Computed values

compound  symmetry  case  theory  remark  result
Sc<sub>6</sub>Al<sub>2</sub>CN  Fm-3m  -2.4% [111] uniaxial strain  HSE06 hybrid DFT  -  electronic DOS in a window of about ±0.2 eV centered on the Fermi energy 0.256 states/eV per atom
FeB-type HfB  Pnma  -  DFT-LDA  -  electronic DOS in a window of about ±0.2 eV centered on the Fermi energy 0.495 states/eV per atom
ScZrN<sub>2</sub>  P4/mmm  -1.5% [110] uniaxial strain  LAK  -  electronic DOS in a window of about ±0.2 eV centered on the Fermi energy 0.216 states/eV per atom; avg. Fermi velocity v<sub>F</sub> 8.894 10⁵ m/s; strain energy 4.873 meV atom⁻¹; stress along the uniaxial loading direction (positive for tension) -7.098 GPa
TaRh<sub>2</sub>Ga  P4/mmm  at the lattice parameters of VRh<sub>2</sub>Ga  r2SCAN meta-GGA  -  electronic DOS in a window of about ±0.2 eV centered on the Fermi energy 0.406 states/eV per atom; avg. Fermi velocity v<sub>F</sub> 7.035 10⁵ m/s; Drude plasma energy ħω_p averaged over directions 6.675 eV; Drude ħω_p (ab-plane component) 6.673 eV; ω<sub>p</sub> ∥ c 6.679 eV; ρ<sub>0λ</sub> averaged over transport directions 8.660 10⁻¹⁶ Ω m²
WPt2Cu  P4/mmm  +1.5% biaxial strain in the (100) plane  HISS+SOC  -  electronic DOS in a window of about ±0.2 eV centered on the Fermi energy 0.296 states/eV per atom; avg. Fermi velocity v<sub>F</sub> 7.232 10⁵ m/s; strain energy 9.603 meV atom⁻¹; average in-plane stress (tensile positive) 6.888 GPa
In<sub>4</sub>HgSeTe<sub>2</sub>  P2/m  under 2 GPa  DFT (PBEsol)  -  electronic DOS in a window of about ±0.2 eV centered on the Fermi energy 0.383 states/eV per atom
CrSeTe  P3m1  -  DFT-LDA  -  electronic DOS in a window of about ±0.2 eV centered on the Fermi energy 0.562 states/eV per atom; avg. Fermi velocity v<sub>F</sub> 4.068 10⁵ m/s; spin polarisation in the vicinity of the Fermi level 56.29 %; highest spin moment of any atom 2.571 μB
GaAl<sub>3</sub>N<sub>3</sub>As  Pm  +1.6% [100] uniaxial strain  MS-PBEl  -  electronic DOS in a window of about ±0.2 eV centered on the Fermi energy 0.068 states/eV per atom; strain energy 2.661 meV atom⁻¹; stress along the uniaxial loading direction (positive for tension) 3.956 GPa
MgYLu<sub>2</sub>O  P4/mmm  -  DFT (PBEsol)  -  electronic DOS in a window of about ±0.2 eV centered on the Fermi energy 0.569 states/eV per atom; Voigt–Reuss–Hill shear modulus 53.85 GPa; Young's modulus E in the Hill approximation 131.6 GPa; elastic stiffness coefficient c<sub>11</sub> 138.8 GPa; elastic stiffness coefficient c<sub>12</sub> 56.48 GPa; elastic stiffness coefficient c<sub>13</sub> 42.47 GPa
ZrTiNb2N4  Pmm2  -  DFT (PBEsol)  -  electronic DOS in a window of about ±0.2 eV centered on the Fermi energy 0.365 states/eV per atom; Voigt–Reuss–Hill shear modulus 168.9 GPa; Young's modulus E in the Hill approximation 427.6 GPa; isotropic Poisson ratio (VRH) 0.266; longitudinal sound speed in the polycrystalline material 8.387 km s⁻¹; polycrystalline shear wave velocity 4.736 km s⁻¹
CuNiZn<sub>2</sub>  P4/mmm  -  HSE06 hybrid DFT  -  electronic DOS in a window of about ±0.2 eV centered on the Fermi energy 0.319 states/eV per atom; avg. Fermi velocity v<sub>F</sub> 8.318 10⁵ m/s
Ta<sub>2</sub>WNb<sub>2</sub>C<sub>5</sub>  P3m1  -  HSE06 hybrid DFT  -  electronic DOS in a window of about ±0.2 eV centered on the Fermi energy 0.527 states/eV per atom
Ca<sub>2</sub>IrInN  P4/mmm  -  HSE06 hybrid DFT  -  electronic DOS in a window of about ±0.2 eV centered on the Fermi energy 0.460 states/eV per atom; Voigt–Reuss–Hill shear modulus 33.93 GPa; Young's modulus E in the Hill approximation 89.04 GPa; elastic stiffness coefficient c<sub>11</sub> 117.0 GPa; elastic stiffness coefficient c<sub>12</sub> 7.62 GPa; elastic stiffness coefficient c<sub>13</sub> 62.95 GPa
V2Ru  I4/mmm  -  WC+SOC  -  electronic DOS in a window of about ±0.2 eV centered on the Fermi energy 0.748 states/eV per atom; avg. Fermi velocity v<sub>F</sub> 4.129 10⁵ m/s
ScRh<sub>2</sub>NiB  P4/mmm  -  HSE06 hybrid DFT  -  electronic DOS in a window of about ±0.2 eV centered on the Fermi energy 0.038 states/eV per atom; Voigt–Reuss–Hill shear modulus 98.20 GPa; Young's modulus E in the Hill approximation 254.3 GPa; elastic stiffness coefficient c<sub>11</sub> 404.3 GPa; elastic stiffness coefficient c<sub>12</sub> 131.7 GPa; elastic stiffness coefficient c<sub>13</sub> 107.2 GPa
VCrNi<sub>8</sub>  P4/m  +2.4% biaxial (001) strain at constant perpendicular cell length  DFT (PBEsol)  -  electronic DOS in a window of about ±0.2 eV centered on the Fermi energy 1.385 states/eV per atom; strain energy 18.85 meV atom⁻¹; average in-plane stress (tensile positive) 11.14 GPa
Mo<sub>4</sub>Pt<sub>3</sub>Cu  Cmm2  -  r2SCAN meta-GGA  -  electronic DOS in a window of about ±0.2 eV centered on the Fermi energy 0.621 states/eV per atom
HfMoTi2N4  Pmmm  on the lattice of HfZrTi2N4  r2SCAN+D3(BJ)-ATM  -  electronic DOS in a window of about ±0.2 eV centered on the Fermi energy 0.444 states/eV per atom
Hg<sub>4</sub>MnSe<sub>2</sub>Te<sub>3</sub>  Imm2  -  DFT-LDA  not the ground state  electronic DOS in a window of about ±0.2 eV centered on the Fermi energy 0.073 states/eV per atom; spin polarisation in the vicinity of the Fermi level 52.30 %; highest spin moment of any atom 4.135 μB
alpha-VIr  Cmmm  -  TASK  -  electronic DOS in a window of about ±0.2 eV centered on the Fermi energy 0.438 states/eV per atom; avg. Fermi velocity v<sub>F</sub> 3.323 10⁵ m/s
NiPSe  P3m1  at the lattice parameters of NiPTe  HSE06 hybrid DFT  -  electronic DOS in a window of about ±0.2 eV centered on the Fermi energy 0.226 states/eV per atom; avg. Fermi velocity v<sub>F</sub> 8.328 10⁵ m/s
GaSb<sub>3</sub>Se<sub>4</sub>Te<sub>2</sub>  R3m  -0.8% (0001) biaxial strain  r2SCAN+rVV10  -  electronic DOS in a window of about ±0.2 eV centered on the Fermi energy 0.068 states/eV per atom; strain energy 1.054 meV atom⁻¹; average in-plane stress (tensile positive) -0.747 GPa
GdCuMnGe<sub>2</sub>  I-4m2  -1.2% (100) biaxial strain  r2SCAN meta-GGA  -  electronic DOS in a window of about ±0.2 eV centered on the Fermi energy 0.394 states/eV per atom; spin polarisation in the vicinity of the Fermi level -37.84 %; highest spin moment of any atom 7.185 μB; strain energy 3.277 meV atom⁻¹; average in-plane stress (tensile positive) -2.542 GPa
Ca2NiAuIn4  Amm2  -  v2-sregTM  -  electronic DOS in a window of about ±0.2 eV centered on the Fermi energy 0.396 states/eV per atom
A15 Ti<sub>3</sub>Pt  -  -  r2SCAN meta-GGA  -  electronic DOS in a window of about ±0.2 eV centered on the Fermi energy 1.183 states/eV per atom
NbPt<sub>2</sub>  Immm  -  optB88-vdW  -  electronic DOS in a window of about ±0.2 eV centered on the Fermi energy 0.591 states/eV per atom; avg. Fermi velocity v<sub>F</sub> 5.927 10⁵ m/s
TaMoN2  Cmc21  -  DFT-LDA  -  electronic DOS in a window of about ±0.2 eV centered on the Fermi energy 0.429 states/eV per atom
BaPdCdGa  R3m  -  r2SCAN+SOC  -  electronic DOS in a window of about ±0.2 eV centered on the Fermi energy 0.574 states/eV per atom; avg. Fermi velocity v<sub>F</sub> 5.079 10⁵ m/s
WMoN<sub>2</sub>  Amm2  -  DFT (PBEsol)  -  electronic DOS in a window of about ±0.2 eV centered on the Fermi energy 0.529 states/eV per atom; Voigt–Reuss–Hill shear modulus 180.6 GPa; Young's modulus E in the Hill approximation 469.0 GPa; isotropic Poisson ratio (VRH) 0.298; longitudinal sound speed in the polycrystalline material 7.009 km s⁻¹; polycrystalline shear wave velocity 3.758 km s⁻¹
MgScTa  I4mm  -  LDA+SOC  -  electronic DOS in a window of about ±0.2 eV centered on the Fermi energy 0.603 states/eV per atom; avg. Fermi velocity v<sub>F</sub> 2.741 10⁵ m/s
Mn<sub>3</sub>Ni<sub>2</sub>  Immm  -  PBEsol+SOC  doubtful  electronic DOS in a window of about ±0.2 eV centered on the Fermi energy 1.622 states/eV per atom; highest spin moment of any atom 0.001 μB
LaAs<sub>2</sub>O<sub>4</sub>I  P4/mmm  -  r2SCAN meta-GGA  -  electronic DOS in a window of about ±0.2 eV centered on the Fermi energy 0.063 states/eV per atom